Computed values

- SnSSe (Se-Sn-S from the bottom) on SnS2 bilayer sliding from AbC AbC to AbC BcA stacking, stacking listed bottom to top, anions in uppercase, layers strained to a common in-plane lattice constant: rev-vdW-DF2 (remark: not checked against measurements) lattice constant 3.715 Å, change in the electrostatic potential step (vacuum above minus below) -79.6 mV, switchable 2D polarization (half the magnitude of the change in the vertical dipole per area) 0.352 pC/m
- PtSe2-supported SnSSe layer (S-Sn-Se bottom to top) under the AbC AcB → AbC BaC sliding transition, stacking listed bottom to top, anions in uppercase, layers strained to a common in-plane lattice constant: optB86b-vdW (remark: not checked against measurements) lattice constant 3.729 Å